First-principles data

optB88-vdW gives Ni<sub>2</sub>Ta<sub>4</sub>S<sub>7</sub>O<sub>5</sub> (No. 38) a density of states within about 0.4 eV of the Fermi level of 0.322 states/eV per atom and a largest spin moment on one atom of 0.520 μB.
rVV10 gives SbO (P-3m1) a density of states within about 0.4 eV of the Fermi level of 0.191 states/eV per atom.
TASK predicts that the Nb-Ir-Pt compound Nb<sub>6</sub>IrPt (No. 200) has a density of states within about 0.4 eV of the Fermi level of 0.802 states/eV per atom.
HSE gives titanium hafnium tantalum germanide (TiHfTaGe<sub>6</sub>) (No. 3) a density of states within about 0.4 eV of the Fermi level of 0.253 states/eV per atom and an energy of mixing from TiTa2Ge6 and TiHf2Ge6 in the C222 structure of -5.152 meV/atom.
WC gives tungsten niobium silicide (W<sub>3</sub>NbSi<sub>8</sub>) (No. 123) a density of states within about 0.4 eV of the Fermi level of 0.196 states/eV per atom.
vdW-DF-cx predicts that SnWPt<sub>2</sub>S<sub>4</sub>Se<sub>4</sub> (No. 12) has a density of states within about 0.4 eV of the Fermi level of 0.297 states/eV per atom.
LAK gives palladium aluminum silicide (PdAl<sub>4</sub>Si) (No. 141) a density of states within about 0.4 eV of the Fermi level of 0.243 states/eV per atom.
r²SCAN-L predicts that lanthanum nickel germanide (LaNi<sub>4</sub>Ge) (No. 65) has a density of states within about 0.4 eV of the Fermi level of 0.657 states/eV per atom.
r²SCAN+SOC predicts that magnesium palladium antimonide (Mg<sub>2</sub>Pd<sub>3</sub>Sb) (No. 12) has a density of states within about 0.4 eV of the Fermi level of 0.330 states/eV per atom.
M11-L predicts that platinum sulfide (Pt<sub>3</sub>S<sub>8</sub>) (No. 148) has a density of states within about 0.4 eV of the Fermi level of 0.454 states/eV per atom.
HSE gives the Nb-Au-Al compound NbAuAl (No. 63) a density of states within about 0.4 eV of the Fermi level of 0.463 states/eV per atom.
r²SCAN+D3(BJ) predicts that V2Se3Te (P-6m2) (on the lattice of Mo2Se3Te) has a density of states within about 0.4 eV of the Fermi level of 0.347 states/eV per atom, a spin polarisation near the Fermi level of -14.88 % and a largest spin moment on one atom of 1.123 μB.
r²SCAN+SOC gives W3VSi2C6 (P3m1) (at 10 GPa) a density of states within about 0.4 eV of the Fermi level of 0.440 states/eV per atom.
r²SCAN+D3(BJ) gives niobium tin selenide (NbSn<sub>3</sub>Se<sub>8</sub>) (No. 10) a density of states within about 0.4 eV of the Fermi level of 0.211 states/eV per atom.
HISS gives L12 TiNi<sub>3</sub> (No. 221) a density of states within about 0.4 eV of the Fermi level of 0.397 states/eV per atom.
r²SCAN+D3(BJ) gives niobium tin sulfide (NbSn<sub>3</sub>S<sub>8</sub>) (No. 164) a density of states within about 0.4 eV of the Fermi level of 0.287 states/eV per atom.
r²SCAN gives the Fe-Pb compound FePb (No. 65) a density of states within about 0.4 eV of the Fermi level of 0.551 states/eV per atom, a spin polarisation near the Fermi level of -25.43 %, a highest zone-centre vibration of the computed cell of 224.6 cm⁻¹ and a largest spin moment on one atom of 2.872 μB.
HSE gives the Mn-In compound MnIn<sub>4</sub> (No. 229) a density of states within about 0.4 eV of the Fermi level of 0.429 states/eV per atom, a highest zone-centre vibration of the computed cell of 239.2 cm⁻¹ and a largest spin moment on one atom of 4.009 μB.
SCAN+rVV10 predicts that the Ir-Ru compound Ir<sub>4</sub>Ru (No. 87) has a density of states within about 0.4 eV of the Fermi level of 0.784 states/eV per atom.
GGA-PBEsol predicts that Sc6Co3In2Ga (Cmmm) has a density of states within about 0.4 eV of the Fermi level of 0.581 states/eV per atom, a spin polarisation near the Fermi level of 2.67 %, a shear modulus (Hill average) of 45.82 GPa, a Young's modulus (Hill average) of 118.4 GPa, a highest zone-centre vibration of the computed cell of 274.4 cm⁻¹ and a largest spin moment on one atom of 0.784 μB.
vdW-DF3-opt2 gives PtGa (Pm-3m) a density of states within about 0.4 eV of the Fermi level of 0.430 states/eV per atom.
HSE predicts that tungsten titanium silicide (W<sub>3</sub>TiSi<sub>8</sub>) (No. 123) has a density of states within about 0.4 eV of the Fermi level of 0.169 states/eV per atom.
r²SCAN+rVV10 gives cobalt ruthenium silicide (Co<sub>2</sub>RuSi<sub>2</sub>) (No. 69) a density of states within about 0.4 eV of the Fermi level of 1.086 states/eV per atom.
HSE predicts that manganese aluminum silicide (Mn<sub>2</sub>AlSi) (No. 71) (remark: doubtful: it relaxed to a cell whose proportions differ from the given one's by over 8%) has a density of states within about 0.4 eV of the Fermi level of 0.454 states/eV per atom, a spin polarisation near the Fermi level of -35.86 % and a largest spin moment on one atom of 3.909 μB.
vdW-DF2 gives potassium lead bismuth antimonide (K<sub>4</sub>Pb<sub>2</sub>BiSb<sub>3</sub>) (No. 8) a density of states within about 0.4 eV of the Fermi level of 0.762 states/eV per atom and an energy of mixing from K2PbSb2 and K2PbBi2 in the Ibam structure of 0.348 meV/atom.
In the lab, V (Im-3m) shows a shear modulus of 46.8 GPa (bcc), a Young's modulus of 127 GPa, a C11 of 229 GPa (single crystal, 300 K), a C12 of 119 GPa (cubic, single crystal, 293 K) and a C44 of 42.6 GPa (bcc, 298 K). LDA gives V (No. 229) a density of states within about 0.4 eV of the Fermi level of 1.582 states/eV per atom, a shear modulus (Hill average) of 27.24 GPa, a Young's modulus (Hill average) of 78.34 GPa, an elastic constant C11 of 312.0 GPa, an elastic constant C12 of 158.6 GPa and an elastic constant C44 of 11.23 GPa.
GGA-PBEsol gives In<sub>3</sub>GaN<sub>3</sub>Sb (No. 8) (remark: doubtful) a density of states within about 0.4 eV of the Fermi level of 0.194 states/eV per atom.
r²SCAN+D3(BJ)-ATM gives Mg<sub>2</sub>ScWSO<sub>5</sub> (No. 1) a density of states within about 0.4 eV of the Fermi level of 0.386 states/eV per atom and an energy of mixing from Mg2ScWO6 and Mg2ScWS6 in the R3 structure of 78.81 meV/atom.
HSE gives FePtNi10 (C2/m) (-2.4% uniaxial strain along [010]) a density of states within about 0.4 eV of the Fermi level of 0.215 states/eV per atom, a spin polarisation near the Fermi level of -2.96 %, a largest spin moment on one atom of 3.475 μB, an energy relative to the unstrained cell of 2.761 meV/atom and a uniaxial stress, positive in tension of -3.375 GPa.
r²SCAN+rVV10 gives strontium silver lead germanide (SrAg<sub>2</sub>PbGe) (No. 5) a density of states within about 0.4 eV of the Fermi level of 0.286 states/eV per atom.
r²SCAN predicts that zirconium vanadium chromium germanide (Zr<sub>4</sub>VCr<sub>3</sub>Ge<sub>4</sub>) (No. 12) (remark: doubtful: the cells may be in different spin or electronic states, so their differences needn't come from the stated change) has a density of states within about 0.4 eV of the Fermi level of 0.482 states/eV per atom and a highest zone-centre vibration of the computed cell of 283.2 cm⁻¹.
WC predicts that SrLi (P4/mmm) has a density of states within about 0.4 eV of the Fermi level of 0.950 states/eV per atom.